Calculated properties

BEEF-vdW predicts that ordered SrAg$_{2}$Te$_{1.5}$S$_{0.5}$ (Amm2) (remark: doubtful: the cell and its end members may not have kept one structure) has a SrAg$_{2}$Te$_{2}$–SrAg$_{2}$S$_{2}$ mixing energy (I4/mmm endmembers as reference) of 20.97 meV/atom.
BEEF-vdW predicts that SrAg<sub>2</sub>TeS (Cmcm) (remark: doubtful: the cell and its end members may not have kept one structure) has a SrAg$_{2}$Te$_{2}$–SrAg$_{2}$S$_{2}$ mixing energy (I4/mmm endmembers as reference) of 3.117 meV/atom.